formula, symmetry, case, functional, remark, result
orthorhombic MgSe2, "Pnnm, No. 58", -, DSH, -, calculated widest band gap in the vicinity of the Fermi level 2.494 eV; calculated energy of the lowest unoccupied state relative to the highest occupied state 2.494 eV
tetragonal AlCaGePt2, "P4/nmm, No. 129", "(100) facet, 4.1 Å thick layer", HSE06 hybrid DFT, doubtful, average DOS within approximately ±0.2 eV of the Fermi level 0.336 states/eV per atom
monoclinic C2HfN3Ti4, "C2/m, No. 12", "neutral nitrogen antisite on the carbon site, 30-site supercell", HSE06 hybrid DFT, -, average DOS within approximately ±0.4 eV of the Fermi level 0.273 states/eV per atom
tetragonal Ag3GeS4, "I-42m, No. 121", "phosphorus substituting for sulfur, site fraction 1/16", r2SCAN meta-GGA, -, cell parameter a 5.646 Å; unit-cell edge length c 11.20 Å; average nearest-neighbor distance at the 4-coordinate dopant site 2.385 Å; relative change in volume per atom -0.211 %